Calculated properties

HSE06 on r²SCAN geometries run on amorphous Ga-Zn mixed oxide with a molar Ga-to-Zn ratio of 5:1, O atom (bonded to 3 Ga; 2.78 Å from the defect) at an O vacancy holding one H (charge -1; as H on metal; the missing O was bonded to 3 Ga; nearest metals Ga at 1.5 Å, Ga at 1.5 Å, Ga at 1.8 Å, Ga at 3.3 Å and Ga at 3.5 Å) (remark: such values missed their lab check; a learned potential made the glass; metals trap two of the electrons) finished: electric quadrupole coupling constant C_Q of the O-17 nucleus = 4.76 MHz